DFT results

Crystal	Symmetry	Theory	Self-consistent bound on the energy product in r2SCAN [kJ/m³]	Magnetisation μ0M in r2SCAN [T]
Zr2MnFe3	P63/mmc	DFT-r2SCAN	173	0.93